{"compound": "orthorhombic ScHfZr5Ti", "space_group": "No. 38", "method": "MACE-MPA-0 (machine-learned potential)", "volume [Å³/atom]": 22.4}
{"compound": "(110) cubic ScNi2Sb surface", "space_group": "No. 225", "system": "4.4 Å film", "method": "DFT-r2SCAN", "remark": "doubtful: it includes the strain energy of another functional's geometry", "surface energy [J/m2]": 1.12}